DFT results

Y4Mg3Au [P4/mmm]
functional: r2SCAN
electronic density of states N(E_F) with SO coupling: 0.71 per eV per atom

hexagonal CoZr₃Hf₃As₂ [P6̄2m]
functional: r2SCAN
mean atomic volume: 19 A^3/atom

Sr2Pt7 [R-3m]
functional: r2SCAN
Sr 4d partial density of states at the Fermi level per eV per Sr atom: 0.12
Pt 5d partial density of states at the Fermi level per eV per Pt atom: 0.46

orthorhombic Cu₃Pt₂La [Cmmm]
functional: r2SCAN
mean atomic volume: 17 A^3/atom

monoclinic RhNi₆Zr₂ [C2/m]
functional: r2SCAN
mean Bader atomic volume of zirconium: 13.1 Å³
mean Bader atomic volume of nickel: 12.7 Å³
mean Bader atomic volume of rhodium: 16.2 Å³

trigonal Ga₆Hf₁₀C [P3̄1m]
functional: r2SCAN
mean Bader atomic volume of hafnium: 16.1 Å³
mean Bader atomic volume of gallium: 22.9 Å³
mean Bader atomic volume of carbon: 14.4 Å³

rhombohedral Sr₄BaH₁₀ [R3̄m]
functional: r2SCAN
closest Sr–H contact distance: 2.53 Å
closest Ba–H contact distance: 2.64 Å

orthorhombic BeBrCl [Ima2]
functional: r²SCAN+rVV10
m_h* along a: 3.4 m_0
hole effective mass along c: 4.1 m_0
effective hole mass parallel to b: 18 m_0

IrZn2Al [I4/mmm]
functional: r2SCAN
ħω_p (intraband, unscreened): 5.97 eV
lowest principal unscreened plasma frequency: 4.44 eV
energy of the lowest plasmon mode: 16.98 eV
percentage of solar radiation absorbed by an opaque slab: 48 %
daylight transmittance of a 10 nm film: 31 %
width of the hyperbolic frequency range: 0.12 eV

cubic RhSBr [F4̄3m]
functional: r²SCAN + SOC
SOC-corrected r2SCAN band gap: 1.07 eV

orthorhombic Au₅BaGe₂ [Immm]
functional: r2SCAN
C_abs/V of a small sphere in water (400–700 nm): 18 μm²/μm³
C_abs/V of a small sphere in water (700–1350 nm): 6.3 μm²/μm³

monoclinic Zn₂Ag₃Sr₂ [C2/m]
functional: r2SCAN
C11: 59.2 GPa
C12: 34.2 GPa
C13: 24.5 GPa
C22: 76.2 GPa
C23: 43.7 GPa
C33: 83.8 GPa

tetragonal Ga₃Pb₅F₁₉ [I4cm]
functional: r2SCAN
mean Bader atomic volume of lead: 21.3 Å³
mean Bader atomic volume of gallium: 6.5 Å³
mean Bader atomic volume of fluorine: 13.9 Å³

tetragonal AgLiF₅ [I4̄]
functional: r2SCAN
L* (CIELAB colour): 70
a* (CIELAB colour): 0.00
b* (CIELAB color): 4
CIELAB chroma C*: 4

rhombohedral MgTl₃Na₃Cl₈ [R3̄m]
functional: r²SCAN + SOC
SOC-corrected r2SCAN band gap: 3.09 eV

cubic PaCsO₃ [Pm3̄m]
functional: r2SCAN
n(Cs 5p) per atom summed over filled states: 5.9
VBM-referenced center of mass of the occupied Cs 5p partial DOS: -6.32 eV
n(Pa 6d) per atom summed over filled states: 1.6
VBM-referenced center of mass of the occupied Pa 6d partial DOS: -2.86 eV
n(Pa 5f) per atom summed over filled states: 1.5
VBM-referenced center of mass of the occupied Pa 5f partial DOS: -1.61 eV